| Crystal | Symmetry | Case | Method | Remark | Substitution energy [eV] |
|---|---|---|---|---|---|
| Hf3InN2 | P63/mmc | Si substituting for In, 1 in 6 | PET-MAD-S 1.6 (machine-learned potential) | - | 0.24 |
| Sc₄SeS₃ | No. 221 | titanium on the scandium site (Ti_Sc) (next to 6 S), 1 in 16 | mBEEF | doubtful | 1.55 |
| TiCuAl | No. 38 | lithium on the copper site (Li_Cu) (site 2 of 3), 1 in 12 | r2SCAN+rVV10 | doubtful: it includes the strain energy of another functional's geometry | 1.00 |
| Ba₂CuZn | No. 194 | cadmium on the copper site (Cd_Cu), 1 in 8 | GAM | doubtful: it includes the strain energy of another functional's geometry | -0.06 |